Q: What does ωB97M-V without VV10//ωB97X-D3(BJ) give for gaseous CoCl2(py) (name: dichloro(pyridine)cobalt) (remark: not checked against measurements)?
A: The mean static electronic polarizability is 17.7 Å³.

Q: What does ωB97M-V without VV10//ωB97X-D3(BJ) give for gaseous BCl2(PH3) (name: dichloro(phosphine)boron) (remark: not checked against measurements)?
A: The mean static electronic polarizability is 11.4 Å³.

Task: estimate the ωB97M-V without VV10//ωB97X-D3(BJ) result for gaseous Ir(EtCp)(C2H4)2 (name: (ethylcyclopentadienyl)bis(ethylene)iridium) (remark: not checked against measurements).
Answer: mean static electronic polarizability 23.6 Å³

Q: What does ωB97M-V without VV10//ωB97X-D3(BJ) give for gaseous CuHF (name: fluorohydridocopper) (remark: not checked against measurements)?
A: The mean static electronic polarizability is 3.99 Å³.

Task: estimate the ωB97M-V without VV10//ωB97X-D3(BJ) result for gaseous Ta(NEtMe) (name: (ethylmethylamido)tantalum) (remark: not checked against measurements).
Answer: mean static electronic polarizability 19.2 Å³

Q: What does ωB97M-V without VV10//ωB97X-D3(BJ) give for gaseous MoOCl(NH2) (name: amidochlorooxomolybdenum) (remark: not checked against measurements; a ground state's spin is unsure)?
A: The mean static electronic polarizability is 9.97 Å³.

Task: estimate the ωB97M-V without VV10//ωB97X-D3(BJ) result for gaseous ZrF(OH)2 (name: fluorodihydroxozirconium) (remark: not checked against measurements).
Answer: mean static electronic polarizability 8.53 Å³

Q: What does ωB97M-V without VV10//ωB97X-D3(BJ) give for gaseous Si(vinyl)Cl2 (name: dichloro(vinyl)silicon) (remark: not checked against measurements)?
A: The mean static electronic polarizability is 12.3 Å³.